At the DFT (r2SCAN) level, BaAu3Si2 (C2/m, no. 12) shows an energy of formation of -0.49 eV/atom.
According to DFT (r2SCAN), MgCuBi (P6_3mc, no. 186) has an electrons per atom (filled shells, Cu 3d) of 9.8, a band centre from the Fermi level (filled shells, Cu 3d) of -3.64 eV, an electrons per atom (filled shells, Bi 6s) of 1.8, a band centre from the Fermi level (filled shells, Bi 6s) of -11.73 eV, an electrons per atom (filled shells, Bi 6p) of 4.4 and a band centre from the Fermi level (filled shells, Bi 6p) of -3.47 eV.
At the DFT (r2SCAN) level, RbSnPO4 (P2_1/m, no. 11) shows an electron density of states mass of 3.6 m_e, an effective density of conduction states at 300 K of 1.7e+20 per cm³, a distance to the next conduction band of 0.09 eV, a hole mass of 3.6 m_e, a hole density of states mass of 6.8 m_e and an effective density of valence states at 300 K of 4.5e+20 per cm³.
At the r²SCAN+rVV10 level, Rb3CeSb2Te6 (C2/m, no. 12) shows an energy above hull of 8 meV/atom, a cohesive energy of 3.24 eV/atom, a density of 5.13 g/cm³ and a formation energy with spin-orbit coupling of -0.938 eV/atom.
At the DFT (r2SCAN) level, Ni2Pd4P3 (Amm2, no. 38) shows a plasma frequency of 3.88 eV, a rms Fermi velocity of 3.74 ×10⁵ m/s, a resistivity times mean free path of 13.9 ×10⁻¹⁶ Ω m², a lowest plasma frequency of 3.62 eV, a highest plasma frequency of 4.16 eV and a resistivity times mean free path along best axis of 13.3 ×10⁻¹⁶ Ω m².
At the DFT (r2SCAN) level, Zr4CuN2 (Cmcm, no. 63) shows a mean Bader basin volume (Zr) of 14.8 Å³, a mean Bader basin volume (Cu) of 22.1 Å³ and a mean Bader basin volume (N) of 12.9 Å³.
At the DFT (r2SCAN) level, YRh3 (P6_3/mmc, no. 194) shows a plasma frequency of 3.78 eV, a rms Fermi velocity of 3.49 ×10⁵ m/s, a resistivity times mean free path of 13.0 ×10⁻¹⁶ Ω m², a lowest plasma frequency of 3.21 eV, a highest plasma frequency of 4.03 eV and a resistivity times mean free path along best axis of 11.8 ×10⁻¹⁶ Ω m².
According to r²SCAN+U shifted to the HSE06 gap, MgNi2TeO6 (P2_1/c, no. 14) has a refractive index at long wavelengths of 1.96, an electronic permittivity of 3.84, a refractive index at 589 nm of 2.00, a birefringence at long wavelengths of 0.046, a birefringence at 589 nm of 0.050 and a Abbe number of 34.